Calculated properties

wurtzite InSb, substitutional germanium on the antimony site (GeSb) by the study of a defect (r2SCAN+rVV10, against HSE06's band edges) -> defect's formation energy in mid-gap, under the growth that favours it 0.34 eV
Lu<sub>2</sub>CdS<sub>4</sub> (lutetium cadmium sulfide) [Fd-3m], sulfur vacancy (VS) by the study of a defect (r2SCAN+rVV10, against HSE06's band edges) -> defect's formation energy in mid-gap, under the growth that favours it 1.25 eV
tetragonal LaVO4 [I41/amd], Mn on V's site by the study of a defect (r2SCAN, against HSE06's band edges) -> defect's formation energy in mid-gap, under the growth that favours it 0.42 eV
Pb<sub>4</sub>Zr<sub>3</sub>TiO<sub>12</sub> (lead zirconium titanium oxide) [I4mm], thallium interstitial (Tl<sub>i</sub>) by the study of a defect (r2SCAN, against HSE06's band edges) -> defect's formation energy in mid-gap, under the growth that favours it 2.70 eV, interstitial's formation energy in mid-gap, from its element 2.70 eV
Sc2TeS2 [Immm], interstitial Na by the study of a defect (r2SCAN+rVV10, against HSE06's band edges) -> defect's formation energy in mid-gap, under the growth that favours it -0.12 eV, interstitial's formation energy in mid-gap, from its element -1.88 eV
LiNbO3-type ZnSnO<sub>3</sub> [R3c], substitutional manganese on the zinc site (MnZn) by the study of a defect (r2SCAN, against HSE06's band edges) -> defect's formation energy in mid-gap, under the growth that favours it -1.81 eV
ScGa3N4 [Cm], interstitial H by the study of a defect (r2SCAN, against HSE06's band edges) -> defect's formation energy in mid-gap, under the growth that favours it 0.83 eV
Na<sub>3</sub>LiHf<sub>2</sub>S<sub>6</sub> (sodium lithium hafnium sulfide) [C2/m], substitutional indium on the hafnium site (InHf) by the study of a defect (r2SCAN, against HSE06's band edges, with one trapped carrier's self-interaction removed) -> defect's formation energy in mid-gap, under the growth that favours it 0.29 eV
Ga<sub>7</sub>AlP<sub>8</sub> (gallium aluminum phosphide) [F-43m], substitutional magnesium on the aluminum site (MgAl) by the study of a defect (r2SCAN, against HSE06's band edges) -> defect's formation energy in mid-gap, under the growth that favours it 0.51 eV, defect's formation energy in mid-gap on its cheapest site, under the growth that favours it 0.51 eV
In<sub>3</sub>GaO<sub>6</sub> (indium gallium oxide) [R-3], silver interstitial (Ag<sub>i</sub>) by the study of a defect (r2SCAN, against HSE06's band edges) -> defect's formation energy in mid-gap, under the growth that favours it 2.71 eV, interstitial's formation energy in mid-gap, from its element 2.71 eV
Ca3MgO4 [Cmmm], interstitial Ni by the study of a defect (r2SCAN, against HSE06's band edges) -> defect's formation energy in mid-gap, under the growth that favours it 3.13 eV, interstitial's formation energy in mid-gap, from its element 3.13 eV
Cu<sub>10</sub>Hg<sub>3</sub>Zn<sub>2</sub>Sn<sub>5</sub>S<sub>20</sub> [C2], oxygen interstitial (O<sub>i</sub>) by the study of a defect (r2SCAN, against HSE06's band edges) -> defect's formation energy in mid-gap, under the growth that favours it 2.34 eV, interstitial's formation energy in mid-gap, from its element -0.21 eV
TiNF [Pmmn], substitutional chromium on the titanium site (CrTi) by the study of a defect (r2SCAN+rVV10, against HSE06's band edges) -> defect's formation energy in mid-gap, under the growth that favours it 0.62 eV
ZnAl<sub>2</sub>GeN<sub>4</sub> [I-42m], lithium interstitial (Li<sub>i</sub>) by the study of a defect (r2SCAN, against HSE06's band edges) -> defect's formation energy in mid-gap, under the growth that favours it 1.22 eV, interstitial's formation energy in mid-gap, from its element 0.29 eV
Cd<sub>2</sub>GeSiP<sub>4</sub> [I-4], cobalt interstitial (Co<sub>i</sub>) by the study of a defect (r2SCAN, against HSE06's band edges) -> defect's formation energy in mid-gap, under the growth that favours it 2.79 eV, interstitial's formation energy in mid-gap, from its element 1.72 eV
Cu3PSe4 [Pmn21], interstitial S by the study of a defect (r2SCAN, against HSE06's band edges) -> defect's formation energy in mid-gap, under the growth that favours it 1.99 eV, interstitial's formation energy in mid-gap, from its element 1.65 eV
MgSnAsP [I2<sub>1</sub>2<sub>1</sub>2<sub>1</sub>], substitutional lithium on the magnesium site (LiMg) by the study of a defect (r2SCAN+rVV10, against HSE06's band edges) -> defect's formation energy in mid-gap, under the growth that favours it 0.80 eV
CdZnSi<sub>2</sub>P<sub>4</sub> [I-4], substitutional lithium on the cadmium site (LiCd) by the study of a defect (r2SCAN, against HSE06's band edges) -> defect's formation energy in mid-gap, under the growth that favours it 0.32 eV
tetradymite-type Bi<sub>2</sub>Te<sub>2</sub>Se [R-3m], chlorine interstitial (Cl<sub>i</sub>) by the study of a defect (r2SCAN+rVV10, against HSE06's band edges) -> defect's formation energy in mid-gap, under the growth that favours it 1.68 eV, interstitial's formation energy in mid-gap, from its element 0.24 eV
AgCuIn<sub>2</sub>Te<sub>2</sub>Se<sub>2</sub> [C2], oxygen interstitial (O<sub>i</sub>) by the study of a defect (r2SCAN+rVV10, against HSE06's band edges) -> defect's formation energy in mid-gap, under the growth that favours it 1.82 eV, interstitial's formation energy in mid-gap, from its element -0.58 eV
CsK<sub>2</sub>Au<sub>3</sub>Sb<sub>2</sub> (cesium potassium gold antimonide) [R-3m], nitrogen interstitial (N<sub>i</sub>) by the study of a defect (r2SCAN+rVV10, against HSE06's band edges) -> defect's formation energy in mid-gap, under the growth that favours it 3.31 eV, interstitial's formation energy in mid-gap, from its element 2.28 eV
GaAl<sub>3</sub>O<sub>6</sub> (gallium aluminum oxide) [R-3], zinc interstitial (Zn<sub>i</sub>) by the study of a defect (r2SCAN, against HSE06's band edges, with one trapped carrier's self-interaction removed) -> defect's formation energy in mid-gap, under the growth that favours it 4.03 eV, interstitial's formation energy in mid-gap, from its element 3.65 eV
4H-SiC, substitutional tantalum on the silicon site (TaSi) by the study of a defect (r2SCAN, against HSE06's band edges, with one trapped carrier's self-interaction removed) -> defect's formation energy in mid-gap, under the growth that favours it 3.09 eV, defect's formation energy in mid-gap on its cheapest site, under the growth that favours it 3.09 eV
AlTaO<sub>4</sub> (aluminum tantalum oxide) [C2/m], zinc interstitial (Zn<sub>i</sub>) by the study of a defect (r2SCAN, against HSE06's band edges) -> defect's formation energy in mid-gap, under the growth that favours it 0.35 eV, interstitial's formation energy in mid-gap, from its element 0.35 eV